rev-vdW-DF2 run on PtMnS4 (space group P2/m, #10) finished: mean Mn-site bond distance (CN = 6) = 2.346 Å
PBE run on FeMnNa2F6 (space group C2/m, #12) (remark: not the ground state) finished: mean Mn-site bond distance (CN = 6) = 2.142 Å
PBEsol run on Ti2MnS2Se2 (space group C2/m, #12) finished: mean Mn-site bond distance (CN = 6) = 2.452 Å